Simulation summary

crystal  space group  functional  calculated electronic band gap [eV]
Ni5Sn  Cmmm  LDA  0.00